Computed values

Task: estimate the r2SCAN meta-GGA result for AgBiOTe (P4/nmm) (strained +1.5% in shear between [001] and [110]) (remark: doubtful: the cell may not be fully relaxed).
Answer: lowest optical phonon at the zone centre (negative if imaginary) 14.27 cm⁻¹